Simulation summary

LDA predicts that the PdPtSi₂ (010) surface (space group Pmn2₁, no. 31) (11.1 Å film) has a density of states within about 0.2 eV of the Fermi level of 0.294 states/eV per atom.